First-principles data

| Crystal | Space group | Method | Bulk modulus K [GPa] |
|---|---|---|---|
| Al2Ga2SbAs3 | No. 35 | GFN1-xTB (tight binding) | 60 |
| Ga7AsP3Sb3 | No. 146 | DFT-PBE | 59 |
| Nb5SbO6 | No. 139 | MACE-MPA-0 (machine-learned potential) | 175 |
| FeCoSi4 | No. 166 | SevenNet-l3i5 (machine-learned potential) | 175 |
| BiSbSe3 | No. 160 | DFT (LDA) | 48 |
| In4AlP2As3 | No. 160 | DFT-PBE | 55 |
| Mg2CdZn3O6 | No. 5 | DFT-PBE | 116 |
| Cr4Mo3WN8 | No. 164 | PET-OMat-S (machine-learned potential) | 270 |
| Si5Ge3 | No. 215 | DFT-PBEsol | 85 |
| CdPbSe2 | No. 123 | DFT-PBE | 51 |
| Rb2KNaS6 | No. 8 | MACE-MPA-0+D3(BJ) (machine-learned potential) | 21 |
| BiSbTe3 | No. 10 | PET-OMat-S+D3(BJ) (machine-learned potential) | 36 |